Calculated properties

We ran DFT (r2SCAN) on Y2HfAlN (space group P4/mmm) and found that its interband ε_2 at 3 eV is 12 and its interband ε_2 at 5 eV is 6.6.

We ran DFT (r2SCAN) on Cu1 Sc1 Sn2 (space group Cmcm, #63) and found that its interband ε_2 at 0.5 eV is 76, its interband ε_2 at 0.75 eV is 65, its interband ε_2 at 1 eV is 47, its interband ε_2 at 1.25 eV is 36, its interband ε_2 at 1.5 eV is 28 and its interband ε_2 at 2 eV is 23.

We ran DFT (r2SCAN) on YRh2IrGa4 (space group R-3m) and found that its interband ε_2 at 0.5 eV is 27, its interband ε_2 at 0.75 eV is 19, its interband ε_2 at 1 eV is 30, its interband ε_2 at 1.25 eV is 25, its interband ε_2 at 1.5 eV is 21 and its interband ε_2 at 2 eV is 17.

We ran r2SCAN+rVV10 on La4 S3 Se1 (space group Cmmm, #65) and found that its interband ε_2 at 0.5 eV is 61, its interband ε_2 at 0.75 eV is 18, its interband ε_2 at 1 eV is 7.6, its interband ε_2 at 1.25 eV is 3.7, its interband ε_2 at 1.5 eV is 2.5 and its interband ε_2 at 2 eV is 1.8.

When As2 Ni1 Pd1 Sr1 (space group I4/mmm, #139) is calculated with DFT (r2SCAN), the interband ε_2 at 0.5 eV is 44, the interband ε_2 at 0.75 eV is 39, the interband ε_2 at 1 eV is 28, the interband ε_2 at 1.25 eV is 21, the interband ε_2 at 1.5 eV is 17 and the interband ε_2 at 2 eV is 13.

We ran DFT (r2SCAN) on Zr₃InC₂ MAX phase and found that its interband ε_2 at 3 eV is 13 and its interband ε_2 at 5 eV is 9.2.

When Mg5Ga2Bi (space group I4/mcm) is calculated with DFT (r2SCAN), the interband ε_2 at 0.5 eV is 69, the interband ε_2 at 0.75 eV is 47, the interband ε_2 at 1 eV is 31, the interband ε_2 at 1.25 eV is 32, the interband ε_2 at 1.5 eV is 32 and the interband ε_2 at 2 eV is 29.

When Ba1 Ca5 Zn4 (space group P4/mmm, #123) is calculated with DFT (r2SCAN), the interband ε_2 at 3 eV is 4.7 and the interband ε_2 at 5 eV is 3.1.

When Al1 Cu4 Mn1 (space group Cmmm, #65) is calculated with DFT (r2SCAN), the interband ε_2 at 0.5 eV is 31, the interband ε_2 at 0.75 eV is 20, the interband ε_2 at 1 eV is 16, the interband ε_2 at 1.25 eV is 14, the interband ε_2 at 1.5 eV is 14 and the interband ε_2 at 2 eV is 13.

We ran DFT (r2SCAN) on Cu1 Hf1 In1 Ni1 (space group F4̄3m, #216) and found that its interband ε_2 at 0.5 eV is 6.8, its interband ε_2 at 0.75 eV is 31, its interband ε_2 at 1 eV is 39, its interband ε_2 at 1.25 eV is 30, its interband ε_2 at 1.5 eV is 24 and its interband ε_2 at 2 eV is 13.

We ran DFT (r2SCAN) on Ga4 Ni1 Pd3 Sr2 (space group P4̄m2, #115) and found that its interband ε_2 at 0.5 eV is 91, its interband ε_2 at 0.75 eV is 55, its interband ε_2 at 1 eV is 35, its interband ε_2 at 1.25 eV is 24, its interband ε_2 at 1.5 eV is 20 and its interband ε_2 at 2 eV is 11.

We ran DFT (r2SCAN) on Cr1 Ta3 (space group P4/mmm, #123) and found that its interband ε_2 at 3 eV is 20 and its interband ε_2 at 5 eV is 14.

We ran DFT (r2SCAN) on Al1 Pt3 Rh1 (space group Cmcm, #63) and found that its interband ε_2 at 3 eV is 16 and its interband ε_2 at 5 eV is 5.2.

When Hf1 S1 Te1 (space group P3m1, #156) is calculated with r2SCAN+rVV10, the interband ε_2 at 0.5 eV is 0.00, the interband ε_2 at 0.75 eV is 0.52, the interband ε_2 at 1 eV is 7.1, the interband ε_2 at 1.25 eV is 7.7, the interband ε_2 at 1.5 eV is 14 and the interband ε_2 at 2 eV is 13.

We ran DFT (r2SCAN) on Mg5Zn4Ga (space group P4/mmm) and found that its interband ε_2 at 3 eV is 8.8 and its interband ε_2 at 5 eV is 1.5.

When MgHf2Ir2 (space group P4/mbm) is calculated with DFT (r2SCAN), the interband ε_2 at 3 eV is 17 and the interband ε_2 at 5 eV is 13.

We ran DFT (r2SCAN) on Ga1 Mg3 N1 (space group Pm3̄m, #221) and found that its interband ε_2 at 0.5 eV is 24, its interband ε_2 at 0.75 eV is 35, its interband ε_2 at 1 eV is 35, its interband ε_2 at 1.25 eV is 28, its interband ε_2 at 1.5 eV is 22 and its interband ε_2 at 2 eV is 5.0.

We ran DFT (r2SCAN) on ScRuIn2 (space group Cmcm) and found that its interband ε_2 at 3 eV is 18 and its interband ε_2 at 5 eV is 9.2.

When Ag1 Ba2 Mg3 Sn4 (space group P4̄m2, #115) is calculated with DFT (r2SCAN), the interband ε_2 at 3 eV is 17 and the interband ε_2 at 5 eV is 4.8.

When In1 La1 Y1 (space group P6₃/mmc, #194) is calculated with DFT (r2SCAN), the interband ε_2 at 0.5 eV is 34, the interband ε_2 at 0.75 eV is 36, the interband ε_2 at 1 eV is 29, the interband ε_2 at 1.25 eV is 26, the interband ε_2 at 1.5 eV is 19 and the interband ε_2 at 2 eV is 19.

When Cu3 Ga4 Rh1 Sr2 (space group P4̄m2, #115) is calculated with DFT (r2SCAN), the interband ε_2 at 3 eV is 6.0 and the interband ε_2 at 5 eV is 5.8.

We ran DFT (r2SCAN) on Pt2CuZn5 (space group I4/mmm) and found that its interband ε_2 at 3 eV is 7.2 and its interband ε_2 at 5 eV is 7.7.

When C1 Nb1 P1 V1 (space group P6₃mc, #186) is calculated with DFT (r2SCAN), the interband ε_2 at 3 eV is 14 and the interband ε_2 at 5 eV is 10.

When Al1 Hf3 N1 (space group Cmcm, #63) is calculated with DFT (r2SCAN), the interband ε_2 at 3 eV is 12 and the interband ε_2 at 5 eV is 7.4.

When Ti4C2S (space group Cmcm) is calculated with DFT (r2SCAN), the interband ε_2 at 3 eV is 12 and the interband ε_2 at 5 eV is 9.5.

When Al3 Co1 Ge2 Y3 (space group P6̄2m, #189) is calculated with DFT (r2SCAN), the interband ε_2 at 0.5 eV is 12, the interband ε_2 at 0.75 eV is 5.8, the interband ε_2 at 1 eV is 13, the interband ε_2 at 1.25 eV is 18, the interband ε_2 at 1.5 eV is 22 and the interband ε_2 at 2 eV is 21.

We ran DFT (r2SCAN) on Rh3Si7 (space group Im-3m) and found that its interband ε_2 at 0.5 eV is 14, its interband ε_2 at 0.75 eV is 8.5, its interband ε_2 at 1 eV is 7.9, its interband ε_2 at 1.25 eV is 11, its interband ε_2 at 1.5 eV is 9.1 and its interband ε_2 at 2 eV is 15.

When HfCu (space group P4/nmm) is calculated with DFT (r2SCAN), the interband ε_2 at 0.5 eV is 20, the interband ε_2 at 0.75 eV is 19, the interband ε_2 at 1 eV is 13, the interband ε_2 at 1.25 eV is 11, the interband ε_2 at 1.5 eV is 17 and the interband ε_2 at 2 eV is 23.

We ran DFT (r2SCAN) on Ca4 Pt1 (space group Pm3̄m, #221) and found that its interband ε_2 at 3 eV is 2.9 and its interband ε_2 at 5 eV is 3.2.

When Ca1 Ge2 Pt1 (space group Immm, #71) is calculated with DFT (r2SCAN), the interband ε_2 at 0.5 eV is 33, the interband ε_2 at 0.75 eV is 20, the interband ε_2 at 1 eV is 27, the interband ε_2 at 1.25 eV is 27, the interband ε_2 at 1.5 eV is 24 and the interband ε_2 at 2 eV is 16.

When PdS (space group P42/mmc) is calculated with DFT (r2SCAN), the interband ε_2 at 0.5 eV is 1.4, the interband ε_2 at 0.75 eV is 1.2, the interband ε_2 at 1 eV is 1.2, the interband ε_2 at 1.25 eV is 4.5, the interband ε_2 at 1.5 eV is 7.5 and the interband ε_2 at 2 eV is 16.

We ran DFT (r2SCAN) on Ca1 Cu1 In2 (space group Cmcm, #63) and found that its interband ε_2 at 0.5 eV is 40, its interband ε_2 at 0.75 eV is 38, its interband ε_2 at 1 eV is 31, its interband ε_2 at 1.25 eV is 29, its interband ε_2 at 1.5 eV is 27 and its interband ε_2 at 2 eV is 21.